Simulation summary

PET-OMat-S (machine-learned potential) run on Ba₂NSbSr (P4/mmm) finished: average volume per atom = 32.5 A^3/atom
MACE-MPA-0 (machine-learned potential) run on Co₂NiTi₃ (C2/c) finished: average volume per atom = 13.5 A^3/atom
WC run on MgCd4BeS3Te3 (Cm) finished: average volume per atom = 26.5 A^3/atom
HSE06 run on Ti3Ir2NiSi3 (P-62m) finished: average volume per atom = 13.7 A^3/atom
r2SCAN+rVV10 run on MgNi₄Sc₅ (P4/mmm) finished: average volume per atom = 17.0 A^3/atom
SevenNet-l3i5 (machine-learned potential) run on AuCoS2 (P63/mmc) finished: average volume per atom = 17.3 A^3/atom
PBEsol run on Cu4SnSiSe2Te4 (Cm) finished: average volume per atom = 24.9 A^3/atom
PBEsol run on V3CuAg (Fmm2) (remark: doubtful: it relaxed to a cell whose proportions differ from the given one's by over 8%) finished: average volume per atom = 13.4 A^3/atom
SevenNet-0 (machine-learned potential) run on Al₃GeMn₃Si₂ (Fmm2) finished: average volume per atom = 12.7 A^3/atom
SevenNet-l3i5 (machine-learned potential) run on Cu₂SiTe₃ (Imm2) finished: average volume per atom = 26.6 A^3/atom
PBEsol run on Hf2N2O (I4/mmm) (remark: doubtful: it relaxed to a cell whose proportions differ from the given one's by over 8%) finished: average volume per atom = 17.0 A^3/atom
EAM (force field) run on Ag₂Co₃Cu₂ (R3m) finished: average volume per atom = 13.4 A^3/atom
PET-MAD-S 1.6 (machine-learned potential) run on Ag2B2SSe3 (C2) finished: average volume per atom = 18.3 A^3/atom
CAM-B3LYP run on AgBiF₄ (P4/mmm) finished: average volume per atom = 15.4 A^3/atom
HSE06 run on NiPt₅ (Pm) (remark: doubtful) finished: average volume per atom = 15.0 A^3/atom
PBEsol run on AsBiSe (Pnma) finished: average volume per atom = 25.1 A^3/atom
HSE06 run on Ga3Al2AsP3Sb (C2) finished: average volume per atom = 22.5 A^3/atom
SevenNet-l3i5 (machine-learned potential) run on Ag₂Cu₃In (Cm) finished: average volume per atom = 15.6 A^3/atom
PET-OMat-S (machine-learned potential) run on GaLa₄Zn₃ (R3̄m) finished: average volume per atom = 26.7 A^3/atom
r2SCAN+D3(BJ) run on ordered Hg₀.₅Zn₀.₅O (R3̄m) finished: average volume per atom = 13.3 A^3/atom
PET-OMat-S (machine-learned potential) run on BiCa₂S (R3̄m) finished: average volume per atom = 28.2 A^3/atom
MACE-MPA-0 (machine-learned potential) run on TlIn3ZrTe4 (P-1) finished: average volume per atom = 33.2 A^3/atom
r²SCAN run on Bi₂KMg₂Na (P4mm) finished: average volume per atom = 31.4 A^3/atom
PBEsol run on Al₄As₄GaP (Cm) finished: average volume per atom = 22.3 A^3/atom
PET-OMat-S (machine-learned potential) run on CN₃Nb₃Zr (P3m1) finished: average volume per atom = 11.3 A^3/atom
CHGNet 0.3.0 (machine-learned potential) run on Hf3Si2 (P4/mbm) finished: average volume per atom = 18.1 A^3/atom
PBEsol run on ordered Ge₀.₅Si₀.₅O₂ (Pc) finished: average volume per atom = 15.5 A^3/atom
r²SCAN run on In₆NiRh₅ (P2/m) finished: average volume per atom = 16.3 A^3/atom
PBEsol run on Co₄Hf₈SbSn₃ (Cm) finished: average volume per atom = 18.9 A^3/atom
r²SCAN run on ordered Mg₀.₅Cd₀.₅S (P4̄m2) finished: average volume per atom = 24.0 A^3/atom
PBEsol run on PbSe₃Zr (Pnma) finished: average volume per atom = 26.3 A^3/atom
HSE06 run on Be₂LiNaSb₂ (P4mm) finished: average volume per atom = 20.6 A^3/atom